DFT results

formula; symmetry; system; functional; result
CeRhNiSnSb; P4/nmm; -; rMS-RPBEl; net spin moment 0.13 μB/atom
Y₃SnN; Pm3̄m; -; SevenNet-l3i5 (machine-learned potential); V/N 22.0 A^3/atom
Rh4AuSn3; P4/mmm; -; vdW-DF-cx; N(E) within ~0.2 eV of EF 0.426 states/eV per atom
ordered Sr₀.₅Ca₀.₅CuAs; P3̄m1; -0.75% uniaxial strain along [0001]; PET-OMAD-S (machine-learned potential); V/N 20.4 A^3/atom
NbMoS₄; -; two-dimensional structure; GFN1-xTB (tight binding); N(E) within ~0.2 eV of EF 1.018 states/eV per atom
CrAs₂Se₆; R3; +1.6% biaxial strain in the (0001) plane; r²SCAN-L; "N(E) within ~0.2 eV of EF 0.521 states/eV per atom; electron spin polarization in an energy window around EF 76.87 %; largest on-site spin moment 2.617 Bohr magnetons"
MnPd₅P; P4/mmm; on the lattice of MnNi5P; PBEsol+DMFT; "long-time d-shell moment in the paramagnet (maximum over sites) 3.711 Bohr magnetons; max. instantaneous d moment 3.837 Bohr magnetons"
B₇NSb₆; I4̄m2; -; PBEsol; formation energy 0.56 eV per atom